Calculated properties

Ti5Co3 [P4/mmm, No. 123] | r2SCAN | ρλ figure of merit along the worst transport axis: 23.2 ×10⁻¹⁶ Ω m² | spin polarization P of the electric current: 19 %